## Gd₃O₄Br in Cmcm, #63
DFT-r2SCAN results
mean Bader charge (Gd): 2.12 e
mean Bader charge (O): -1.39 e
mean Bader charge (Br): -0.80 e

## C₁₄H₁₀N₂Se in C2/c, #15
r2SCAN+rVV10 results
mean Bader charge (C): 0.03 e
mean Bader charge (H): 0.06 e
mean Bader charge (N): -0.74 e
mean Bader charge (Se): 0.48 e

## alunite (KAl₃(SO₄)₂(OH)₆)
DFT-r2SCAN results
mean Bader charge (K): 0.88 e
mean Bader charge (Al): 2.61 e
mean Bader charge (H): 0.62 e
mean Bader charge (S): 4.11 e
mean Bader charge (O): -1.47 e

## TmMn6Ga2Sn4 in P6/mmm
DFT-r2SCAN results
mean Bader charge (Tm): 1.56 e
mean Bader charge (Mn): 0.23 e
mean Bader charge (Ga): -0.74 e
mean Bader charge (Sn): -0.37 e

## CrVMo₂O₆ in R3, #146
r2SCAN+U results
mean Bader charge (Cr): 1.85 e
mean Bader charge (V): 1.92 e
mean Bader charge (Mo): 1.98 e
mean Bader charge (O): -1.29 e

## TaNbNi₂B₂ in Amm2, #38
DFT-r2SCAN results
mean Bader charge (Ta): 1.47 e
mean Bader charge (Nb): 1.37 e
mean Bader charge (Ni): -0.45 e
mean Bader charge (B): -0.97 e

## TlMnNbTe₃ in P2₁/m, #11
r2SCAN+rVV10 results
mean Bader charge (Tl): 0.49 e
mean Bader charge (Mn): 0.69 e
mean Bader charge (Nb): 1.17 e
mean Bader charge (Te): -0.79 e

## Ca₂Au₈Sn in C2/m, #12
DFT-r2SCAN results
mean Bader charge (Ca): 1.45 e
mean Bader charge (Au): -0.40 e
mean Bader charge (Sn): 0.31 e

## Y₂MgRuC in P4/mmm, #123
DFT-r2SCAN results
mean Bader charge (Y): 1.52 e
mean Bader charge (Mg): -0.04 e
mean Bader charge (Ru): -1.41 e
mean Bader charge (C): -1.59 e

## ScNi₂Al₅ in Immm, #71
DFT-r2SCAN results
mean Bader charge (Sc): 1.60 e
mean Bader charge (Ni): -3.91 e
mean Bader charge (Al): 1.24 e

## CsBaInCl₆ in P3̄1c, #163
r2SCAN+rVV10 results
mean Bader charge (Cs): 0.89 e
mean Bader charge (Ba): 1.63 e
mean Bader charge (In): 1.76 e
mean Bader charge (Cl): -0.71 e

## CoRh₂Pt₅ in Fmmm, #69
DFT-r2SCAN results
mean Bader charge (Co): 0.72 e
mean Bader charge (Rh): 0.20 e
mean Bader charge (Pt): -0.22 e

## Zn(NO₃)₂ in R3, #146
r2SCAN+rVV10 results
mean Bader charge (Zn): 1.48 e
mean Bader charge (N): 0.89 e
mean Bader charge (O): -0.54 e

## Ca₂RhIr₃Sb₄ in P4̄m2, #115
DFT-r2SCAN results
mean Bader charge (Ca): 1.46 e
mean Bader charge (Rh): -0.57 e
mean Bader charge (Ir): -1.23 e
mean Bader charge (Sb): 0.34 e

## ScFeRh₂ in P4/mmm, #123
DFT-r2SCAN results
mean Bader charge (Sc): 1.58 e
mean Bader charge (Fe): 0.55 e
mean Bader charge (Rh): -1.06 e

## Pt₃B₂ in R3̄c, #167
DFT-r2SCAN results
mean Bader charge (Pt): -0.26 e
mean Bader charge (B): 0.39 e

## Mn₃Pd₁₂Ga in P4/mmm, #123
DFT-r2SCAN results
mean Bader charge (Mn): 0.97 e
mean Bader charge (Pd): -0.30 e
mean Bader charge (Ga): 0.69 e

## Rb₂TlAg₂Br₇ in I4/mmm, #139
r2SCAN+rVV10 results
mean Bader charge (Rb): 0.86 e
mean Bader charge (Tl): 0.76 e
mean Bader charge (Ag): 0.64 e
mean Bader charge (Br): -0.54 e

## Sm₂Ru₅Ga₉ in I4/mmm, #139
DFT-r2SCAN results
mean Bader charge (Sm): 1.45 e
mean Bader charge (Ru): -0.72 e
mean Bader charge (Ga): 0.07 e

## Mg₄Au₂Ga₅ in P2/m, #10
DFT-r2SCAN results
mean Bader charge (Mg): 1.59 e
mean Bader charge (Au): -1.54 e
mean Bader charge (Ga): -0.65 e

## C₁₁H₈N₂ in P1̄, #2
r2SCAN+rVV10 results
mean Bader charge (C): 0.18 e
mean Bader charge (H): 0.07 e
mean Bader charge (N): -1.27 e

## KGe2N3 in Cmc21
DFT-r2SCAN results
mean Bader charge (K): 0.79 e
mean Bader charge (Ge): 2.12 e
mean Bader charge (N): -1.68 e

## CaSc₂Au₄In in R3̄m, #166
DFT-r2SCAN results
mean Bader charge (Ca): 1.39 e
mean Bader charge (Sc): 1.64 e
mean Bader charge (Au): -1.29 e
mean Bader charge (In): 0.47 e

## La₂NSe in R3̄m, #166
DFT-r2SCAN results
mean Bader charge (La): 1.62 e
mean Bader charge (N): -1.88 e
mean Bader charge (Se): -1.37 e